| Formula | Space group | Theory | net spin moment [μ_B/atom] |
|---|---|---|---|
| Sc8Fe2Ga | C2/m | r²SCAN | 0.00 |
| FeNi2P | Pnma | r²SCAN | 0.78 |